Simulation summary

formula; case; theory; remark; result
fluorosilicate glass (SiOF) with 7 atomic percent fluorine (model composition Si36F8O68); reaction Si-F + H2S → Si-SH + HF of one molecule with one Si-F bond, one bond (1.58 Å) selected as representative, nearest neighbors of the attacked Si: F 1.58 Å, O 1.60 Å, O 1.60 Å, O 1.62 Å, leaving F bonded to 1 Si; PBE0-D3(BJ) on r²SCAN+rVV10 geometries; the glass is a bond-switching model; "theoretical zone-center band gap of the bare supercell before adding the molecule 8.46 eV; theoretical Γ-point band gap of the supercell in the pre-reaction complex 6.04 eV; theoretical zone-center band gap of the transition-state supercell 7.66 eV; theoretical Γ–Γ gap of the periodic cell in the product configuration 6.72 eV"
amorphous-phase InGaZnO4; reaction In-O + HCl → In-Cl + H-O of one molecule with one In-O bond, a single bond of length 2.12 Å selected for low TS energy, target In bound to 6 O, departing O bound to 1 Zn plus 2 In at 116° and 138° from the bond; PBE0-D3(BJ) on r²SCAN+rVV10 geometries; "a learned potential made the glass; the molecule falls apart with no barrier"; theoretical Γ–Γ gap of the periodic cell in the product configuration 3.37 eV
amorphous-phase Nb2O5; reaction Nb-O + HBr → Nb-Br + H-O of one molecule with one Nb-O bond, one typical bond, r = 2.01 Å, θ(Nb–O–Nb) = 141°, nearest neighbors of attacked Nb: 5 O, of leaving O: 2 Nb; PBE0-D3(BJ) on r²SCAN+rVV10 geometries; "a learned potential made the glass; the molecule splits at another bond first; the attacked bond doesn't fully break"; theoretical Γ–Γ gap of the periodic cell in the product configuration 4.30 eV
amorphous SiOCN with 11 at.% H (Si40O40N18C10H14 model); reaction Si-N + CH3OH → Si-OCH3 + H-N of one molecule with one Si-N bond, one bond of length 1.75 Å, chosen for low product energy, between the attacked Si (bound to 2 O and 2 N) and the departing N (bound to 3 Si, at 125° and 126° to the bond); r²SCAN+rVV10; the glass is a bond-switching model; "theoretical zone-center band gap of the bare supercell before adding the molecule 4.34 eV; theoretical Γ-point band gap of the supercell in the pre-reaction complex 4.37 eV; theoretical zone-center band gap of the transition-state supercell 4.48 eV; theoretical Γ–Γ gap of the periodic cell in the product configuration 4.38 eV"